- Ga1 Mg4 Zn1, (110)-oriented slab, about 12 Å thick, with Al for the outermost Ga: r2SCAN work function φ 3.90 eV
- Nb4B2SnAs (P-6m2), (11-20) surface, 5.0 Å film: r²SCAN+SOC work function φ 4.00 eV
- Ag1 Cu1 Y3 Zn1 (I4/mmm): r2SCAN V/N 22.4 Å^3/atom
- Al5 As7 In2 (Cm): B3PW91 calculated maximum bandgap in the neighbourhood of the Fermi energy 2.358 eV, calculated HOMO-LUMO gap 2.358 eV
- B2 C8 Hg1 N8 (P-3m1): rVV10 Voigt–Reuss–Hill shear modulus 5.61 GPa, VRH Young's modulus 15.22 GPa, elastic stiffness coefficient c11 28.34 GPa, elastic stiffness coefficient c12 16.49 GPa, elastic stiffness coefficient c13 9.34 GPa
- K1 O4 Pt2 Rb1(010) slab (Amm2), 9.5 Å film: TM (remark: doubtful: it includes the strain energy of another functional's geometry) surface energy σ 0.21 J/m²
- La2 Sn2 Sr1(100) slab (P4/mbm), 4.5 Å film: SG4 (remark: doubtful: it includes the strain energy of another functional's geometry) surface energy σ 0.92 J/m²
- Cu1 Sr2 (C2/m): PBEsol lowest Γ-point phonon frequency excluding acoustic modes (imaginary reported as negative) 56.61 1/cm
- Co5 Mo1 Ti6(010) slab (Cmmm), 6.3 Å film: HSE06 calculated electronic band gap 0.00 eV
- Ag1 Al1 Au2(110) slab (P4/mmm), 4.4 Å film: r2SCAN calculated electronic band gap 0.00 eV
- La1 Mg2 Pt2 (P4/mmm), neutral Pt on the La site, 30-atom cell, from the pure elements: r2SCAN formation energy 2.62 eV
- Hf2IrSi2, (100) film, about 8 Å thick (on the ordered crystal's own axes), with Ru for the outermost Ir: HSE06 density of states within about 0.2 eV of the Fermi energy 0.424 states/eV per atom
- Co3 Ga1 Mn2 (P-3m1), Ge substitutional on Ga, 1 in 6: HSE06 (remark: doubtful: the cell isn't fully relaxed) density of states within about 0.4 eV of the Fermi energy 0.398 states/eV per atom, degree of spin polarisation around EF -30.89 %, total spin magnetic moment of the cell 75.25 μB, maximum local spin moment 3.877 μB
- Hf1 Mg2 O4 (I41/amd), neutral Mg on the Hf site, 28-atom cell: HSE06 calculated maximum bandgap in the neighbourhood of the Fermi energy 4.165 eV, calculated HOMO-LUMO gap 1.035 eV, total spin magnetic moment of the cell 2 μB, maximum local spin moment 0.397 μB
- Nb1 O5 Ta1(010) slab (P21/m), 7.7 Å film: PBEsol IP 6.52 eV
- Mo2 Ta3 (I4/mmm), vanadium substitutional on Mo, 1 in 10: PBEsol energy of substitution 0.51 eV
- Hf4InGaN2 (P-6m2), S substituting for N, 1 in 8: MGGAC density of states within about 0.4 eV of the Fermi energy 0.321 states/eV per atom
- Ba3 O9 Pb1 Ti2 (P-3m1), neutral Pb on the Ti site, 30-atom cell, from the pure elements: r2SCAN formation energy 7.83 eV
- Ge1 Mo2 Si9 W3 (Fmm2), neutral vacant Mo site, 45-atom cell: PBEsol density of states within about 0.4 eV of the Fermi energy 0.145 states/eV per atom
- Al4 Co1 Ni4 Ti1 (P1), neutral vacant Ni site (next to 6 Al and 2 Ti), 30-atom cell: PBEsol density of states within about 0.4 eV of the Fermi energy 0.572 states/eV per atom
- Cu1 Si3 Y1 (P2/m): OFR2 (remark: doubtful: it includes the strain energy of another functional's geometry) formation enthalpy -0.45 eV/atom
- Au1 Pd2 (C2/c): r2SCAN smallest interatomic separation 2.771 Å
- Mg2PbSnSe4 (Pmm2), neutral Se vacancy (site 1 of 4), 32-atom cell, from the pure elements: PET-OMat-S (machine-learned potential) formation energy 2.68 eV
- Cd4 S4 Se1 Zn1 (Imm2): r2SCAN formation enthalpy -0.83 eV/atom